Computed values

We ran r2SCAN+U on LiFeSi2O6 (space group P21/c) and found that its conduction-band effective mass is 29.00 m_e.